C6H10N2O4 (No. 72), external pressure of 8 GPa by r2SCAN+D3(BJ) => hole mass (harmonic mean over directions) 5.474 m_e
intermetallic CoNiCu4Al4 (No. 8) by PBEsol => calculated band gap 0.00 eV
AuAlOSe (No. 129) by HSE06 (remark: doubtful: it includes the strain energy of another functional's geometry) => formation energy -0.90 eV/atom
C46H26Br6N8O12 (P-1), at 1 GPa by r2SCAN+D3(BJ) => calculated smallest direct gap 1.475 eV